Task: estimate the r²SCAN result for Se substituting for C in NbCrGaC [P63mc] (1 in 8).
Answer: electronic density of states near the Fermi level (within about 0.4 eV) 0.648 states/eV per atom